Computed values

The point defect Sb_Pb (next to 2 S and 4 Se) in ordered PbS0.2Se0.8 [No. 87] (1 in 15) was studied in DFT (PBEsol), where its a-axis length equals 9.560 angstrom, its cell length c equals 6.079 angstrom, its average nearest-neighbor distance at the 6-coordinate dopant site equals 2.906 angstrom and its relative change in volume per atom equals -0.289 %.